AM05 predicts that the (11-20) surface of MgCdZn3Te5 (R3m) (4.4 Å film) has an ionisation energy of 5.52 eV.
r2SCAN gives a neutral vanadium-on-Ni antisite in VNi$_2$Al (#123) (cell size N$_{atoms}$ = 32) a mean radial shift ⟨Δr⟩ of the defect's first neighbours (negative if inward) of 0.045 Å and a largest atomic shift in the host crystal of 0.138 Å.
MGGAC predicts that a film with its surfaces parallel to the (110) planes of LaYInGa (thickness ~8 Å, Tl replacing the outermost In atoms) has a density of electronic states g(E) within roughly 0.2 eV on either side of the Fermi level of 1.011 states/eV per atom.
r2SCAN predicts that the (11$\bar{2}$0) facet of Co$_4$PdNi (#156) (slab thickness = 7.6 Å) has a density of electronic states g(E) within roughly 0.2 eV on either side of the Fermi level of 0.795 states/eV per atom, a spin polarization ratio near the Fermi energy of -58.38 % and a largest on-site spin moment of 2.176 Bohr magnetons.